{"compound": "In2SbBr", "space_group": "P-6m2, hexagonal", "system": "at p = 1.5 GPa", "method": "revTPSS", "average DOS within approximately ±0.2 eV of the Fermi level [states/eV per atom]": 0.317}
{"compound": "B4N3As", "space_group": "P3m1, trigonal", "method": "GGA-PBEsol", "average DOS within approximately ±0.2 eV of the Fermi level [states/eV per atom]": 0.194}
{"compound": "SnTiCo", "space_group": "P63/mmc, hexagonal", "method": "RPBE", "average DOS within approximately ±0.2 eV of the Fermi level [states/eV per atom]": 0.888}
{"compound": "Cu5Mn", "space_group": "P2/m, monoclinic", "system": "under uniaxial strain of +2.25% in the [001] direction", "method": "r2SCAN+rVV10", "average DOS within approximately ±0.2 eV of the Fermi level [states/eV per atom]": 0.372, "near-E_F spin polarization [%]": -22.56, "highest spin moment of any atom [μ_B]": 3.860}
{"compound": "MoWN2", "space_group": "Pmm2, orthorhombic", "system": "[001]–[100] shear strain: +4.5%", "method": "GGA-PBEsol", "average DOS within approximately ±0.2 eV of the Fermi level [states/eV per atom]": 0.518, "strain-induced change in total energy [meV per atom]": 14.83, "τ_shear [GPa]": 10.38}
{"compound": "V4CN3", "space_group": "P3m1, trigonal", "system": "under uniaxial strain of -2.25% in the [11-20] direction", "method": "LAK", "average DOS within approximately ±0.2 eV of the Fermi level [states/eV per atom]": 0.581}
{"compound": "TiTaCo6", "space_group": "P4/mmm", "system": "+3% uniaxial strain along [100]", "method": "GGA-PBE", "average DOS within approximately ±0.2 eV of the Fermi level [states/eV per atom]": 1.118}
{"compound": "NiPd", "space_group": "P-3m1, trigonal", "system": "-3% equibiaxial strain in (0001), other strain components zero", "method": "revPBE", "average DOS within approximately ±0.2 eV of the Fermi level [states/eV per atom]": 1.785, "Fermi-surface average of v_F [10⁵ m/s]": 2.349, "near-E_F spin polarization [%]": -71.38, "highest spin moment of any atom [μ_B]": 0.819}
{"compound": "B2 VRu", "space_group": "Pm-3m", "system": "-1% biaxial strain in the (001) plane", "method": "GGA-PBE", "average DOS within approximately ±0.2 eV of the Fermi level [states/eV per atom]": 1.640, "Fermi-surface average of v_F [10⁵ m/s]": 2.951, "strain-induced change in total energy [meV per atom]": 2.193, "mean in-plane normal stress in the tension-positive convention [GPa]": -2.235}
{"compound": "NbTiSr2O6", "space_group": "P4/mmm, tetragonal", "system": "under uniaxial strain of +1.5% in the [100] direction", "method": "r²SCAN", "average DOS within approximately ±0.2 eV of the Fermi level [states/eV per atom]": 0.208}
{"compound": "GaInAsSb", "space_group": "P3m1, trigonal", "system": "-1.6% (10-10) biaxial strain", "method": "RPBE", "average DOS within approximately ±0.2 eV of the Fermi level [states/eV per atom]": 0.082}
{"compound": "Hf7Sr", "space_group": "Pmm2, orthorhombic", "system": "+0.75% (001) biaxial strain", "method": "BLYP", "average DOS within approximately ±0.2 eV of the Fermi level [states/eV per atom]": 0.950, "strain-induced change in total energy [meV per atom]": 1.204, "mean in-plane normal stress in the tension-positive convention [GPa]": 1.071}
{"compound": "rock-salt LuTe", "space_group": "Fm-3m, cubic", "method": "revPBE", "average DOS within approximately ±0.2 eV of the Fermi level [states/eV per atom]": 0.600, "Fermi-surface average of v_F [10⁵ m/s]": 7.608}
{"compound": "FeOCl", "system": "2D sheet", "method": "GGA-PBEsol", "remark": "not the ground state; doubtful", "average DOS within approximately ±0.2 eV of the Fermi level [states/eV per atom]": 1.004, "highest spin moment of any atom [μ_B]": 3.350}
{"compound": "YGaN2", "space_group": "P4/mmm, tetragonal", "method": "r²SCAN", "remark": "doubtful", "average DOS within approximately ±0.2 eV of the Fermi level [states/eV per atom]": 0.100}
{"compound": "6R-TaSe2", "system": "initially R3m, polymorph 2", "method": "rev-vdW-DF2", "average DOS within approximately ±0.2 eV of the Fermi level [states/eV per atom]": 0.596}